Computed values

- the reaction Mo(acac)3(g) + 15/4 CH3OH(g) → Mo(s) + 39/4 CO(g) + 9 CH4(g), acac: acetylacetonate: rev-vdW-DF2 (remark: this method missed its lab check, putting depositions too far uphill) electronic reaction energy 6.88 eV, reaction free energy with each gas at 1 bar (200 °C) -4.20 eV, reaction free energy with each gas at 1 bar (300 °C) -6.24 eV, reaction free energy with each gas at 1 bar (400 °C) -8.25 eV